DFT results

DFT (PBEsol) predicts that SrGa3Si [I4mm] has a formation enthalpy of -0.38 eV atom⁻¹.
rSCAN gives monoclinic Lu$_{4}$InGaN$_{6}$ [P2/m] (remark: doubtful: it includes the strain energy of another functional's geometry) a formation enthalpy of -1.37 eV atom⁻¹.
RPA@r2SCAN gives HfSSe [P-3m1] a formation enthalpy of -1.66 eV atom⁻¹.
HSE06 hybrid DFT predicts that cubic MgSnCu$_{4}$ [F$\bar{4}$3m] has a formation enthalpy of -0.15 eV atom⁻¹.